## Sr2SiSe4 in P21
r2SCAN+rVV10 results
static dielectric constant: 11.6

## PbMg2I6 in P-3m1
r2SCAN+rVV10 results
static dielectric constant: 9.7